Simulation summary

Crystal; Space group; Functional; Remark; Energy relative to the composition-weighted average of GeS and GeSe in their R3m forms [meV/atom]
Ge4Se3S; R3m; LDA; doubtful: it includes the strain energy of another functional's geometry; 4.090